DFT results

Task: estimate the PBEsol (partly with r2SCAN force constants) + T-matrix and Boltzmann transport result for an antimony-on-carbon substitution (Sb$_\text{C}$) in 4H-silicon carbide in P6$_3$mc, No. 186 (4H, hexagonal carbon site, +1 charge state, defect density 1e20 cm⁻³, electron-phonon scattering neglected, relaxation time approximation at 300 K) (remark: the same calculation in r2SCAN missed its lab check on dopants that give free carriers; the defect's scattering is probably a little low; from a small supercell, whose images affect the defect strongly).
Answer: ν at 50% cumulative κ$_L$ 2.6 THz and phonon mean free path Λ corresponding to a normalized cumulative thermal conductivity of 50% 440 nm

Q: What does r2SCAN + T-matrix and Boltzmann transport give for a substitutional fluorine atom (F$_\text{C}$) in cubic diamond (carbon) (defect density 1e20 cm-3, -1 charge state, 2 unpaired spins, 300 K, BTE-RTA, electron-phonon scattering not included) (remark: this method missed its lab check on dopants that give free carriers; leaves out scattering by the defect's spin or reorientation)?
A: The ν at 50% cumulative κ$_L$ is 5.4 THz and the phonon mean free path Λ corresponding to a normalized cumulative thermal conductivity of 50% is 1200 nm.